First-principles data

Compound & Case & Method & Remark & Result \\
\hline
Sb adatom defect in free-standing monolayer InSe & - & rev-vdW-DF2 & such values missed their lab check & transition level above valence band (+2/+1) -0.31 eV; transition level below conduction band (+2/+1) 1.77 eV; transition level relative to the vacuum level (+2/+1) -6.47 eV; transition level above valence band (+1/0) 0.99 eV; transition level below conduction band (+1/0) 0.47 eV; transition level relative to the vacuum level (+1/0) -5.17 eV \\
the gas-phase dissociative ionization e⁻ + TeH(NMe2) → TeH⁺ + NMe2 + 2 e⁻ & - & r2SCAN-D4//ωB97X-D3(BJ) & not checked against measurements & thermochemical threshold energy at 0 K 10.50 eV \\
substrate-free GeO2 film (tetragonal rutile, P42/mnm) with (110) orientation and 2 layers of cations & clean surface & r2SCAN+rVV10 & not checked against measurements; the k-mesh can miss a band edge & electron affinity (from the bulk band edge, mean of both faces) 5.80 eV \\
a-InGaZnO4 & O atom (neighbours Ga at 1.76 Å (which has 4 O), In at 1.99 Å (4 O); 3.55 Å from the defect) at an O vacancy holding one H (charge -1; as H on metal; the missing O was bonded to 2 In and 1 Zn; nearest metals In at 1.9 Å, Zn at 2.2 Å, In at 2.2 Å, Ga at 3.3 Å and Ga at 3.6 Å) & r2SCAN & such values missed their lab check; a learned potential made the glass; it may ionize in a larger cell; metals trap two of the electrons, and in HSE06 such forms are almost never as stable as charge +1; includes a lasting rearrangement of the glass & quadrupole coupling C_Q of ¹⁷O 5.48 MHz; field-gradient asymmetry η 0.69 \\
TaI* + H* → Ta* + HI* step on the Al-terminated (110) facet of Al3Ta & - & rev-vdW-DF2 & this method missed its lab check; a lower minimum lies just before the saddle & activation barrier from the separately adsorbed reactants 2.08 eV \\
oxygen vacancy in 2:1:2 amorphous In-Ga-Zn oxide (In:Ga:Zn cation ratio) & 161-atom model no. 2 & HISS + transition-state theory with r2SCAN prefactors & a learned potential made the glass; not checked against measurements & log10 of the defect's diffusivity in cm²/s (charge +2, at 100 °C) -22.0; log10 of the defect's diffusivity in cm²/s (charge +2, at 200 °C) -17.7; log10 of the defect's diffusivity in cm²/s (charge +2, at 300 °C) -14.9; log10 of the defect's diffusivity in cm²/s (charge +2, at 400 °C) -13.0 \\
HI adsorbed on Ru/Si-terminated CsCl-type RuSi(110) & - & rev-vdW-DF2 & - & shortest bond from adsorbate I to surface Ru 2.75 Å; I-H bond length within the adsorbate 1.65 Å \\
amorphous Si3N4 with 4.3 NH2 and 4.3 NH per nm² & HfCl4 adsorbed on a full inhibitor layer of methanesulfonic acid (bound by MeSO3H + NH2* → CH3SO3* + NH3; 3.4 per nm²), less one molecule per cell,, 1.16 nm² cell & transition-state theory on rev-vdW-DF2//r2SCAN+rVV10 & not checked against measurements; a better pose may have been missed; one patch of a glass that a learned potential made; the slab has a lower form; with estimated vibrations & Arrhenius activation energy of molecular desorption (250 °C) 1.07 eV; log10 of the rate constant of molecular desorption in s⁻¹ (150 °C) 5.5; log10 of the rate constant of molecular desorption in s⁻¹ (250 °C) 7.9; log10 of the rate constant of molecular desorption in s⁻¹ (350 °C) 9.6 \\